Simulation summary

- monoclinic Ga<sub>2</sub>O<sub>3</sub>, Ni interstitial (Ni<sub>i</sub>), charge +2, 2 unpaired electrons, no free-carrier scattering, 1e20 defects/cm³: PBEsol (partly with r²SCAN force constants) + T-matrix and Boltzmann transport (remark: the same calculation in r2SCAN missed its lab check on dopants that give free carriers; the defect's scattering is probably a little low; leaves out scattering by the defect's spin or reorientation; the longest shear waves are probably too slow) mean phonon-defect scattering rate from the force-constant change alone (1 THz) 0.91 ns⁻¹